DFT results

r2SCAN gives SrTiOsO6 (C2) a mean spin splitting in the top 1 eV of filled states of 0.026 eV and a mean spin splitting in the bottom 1 eV of empty states of 0.025 eV.